Calculations on amorphous silicon zirconium boron oxide (Si₀.₇₆Zr₀.₁₆B₀.₀₈O₁.₉₆) with r2SCAN with HSE06's shift (remark: a learned potential made the glass) yield a calculated Tauc-plot optical bandgap of 6.03 eV and a n(633 nm) of 1.568.
With r2SCAN with HSE06's shift, we obtain for amorphous Ge28Sb14Te34Se24 (remark: a learned potential made the glass) a n(1550 nm) of 4.017.
With r2SCAN, we obtain for amorphous Co-Fe-B-Ta alloy (26 at.% Fe, 15 at.% B and 9 at.% Ta, balance Co) (remark: a learned potential made the glass) a density (d) of 9.395 g/cm³, a mean number of nearest neighbours of 12.2, a mean nearest-neighbour bond distance of 2.496 angstrom and an energy of formation of 0.0170 eV per atom.
With r2SCAN, we obtain for a-SiAlON (26.1 at.% Si, 11.2 at.% Al, 50.2 at.% O and 12.5 at.% N) (remark: a learned potential made the glass) a static dielectric constant of 5.40.